| compound | space group | system | functional | remark | result |
|---|---|---|---|---|---|
| HfN | #194 | neutral interstitial H atom, 36-atom cell | r2SCAN | doubtful: the average over energy may be far from the value at the Fermi level itself, and can even change the other way | density of states within about 0.4 eV of the Fermi level 0.213 states/eV per atom |
| CuAl3 | #123 | neutral Al-on-Cu antisite, 32-atom cell, Cu-rich | r2SCAN+D3(BJ) | doubtful: it includes the strain energy of another functional's geometry | formation energy 0.54 eV |
| In2PSb | R3m | (11-20) surface, 6.6 Å film | PBE | - | calculated band gap 0.30 eV |
| MoTa3O8 | #8 | - | PBE | - | density 7.936 g/cm³; mean distance to the nearest neighbour 1.967 Å; lattice constant a 12.15 Å; lattice constant b 4.102 Å; lattice constant c 6.704 Å; β of the conventional cell 106.3 ° |
| SnSi3 | P3m1 | (11-20) surface, 8.0 Å film, hydrogen-capped | LDA | doubtful: it includes the strain energy of another functional's geometry | surface energy relative to the bulk and H2 molecules 0.004 J/m² |
| HfTa2Si6 | C222 | - | r2SCAN | - | volume 14.9 Å³/atom |
| TaNbO5 | Pmn21 | (100) surface, 7.7 Å film | revTPSS | doubtful: it includes the strain energy of another functional's geometry | surface energy 0.58 J/m2 |
| Sn3Si5 | #38 | - | PET-OMat-S (machine-learned potential) | - | volume 25.7 Å³/atom |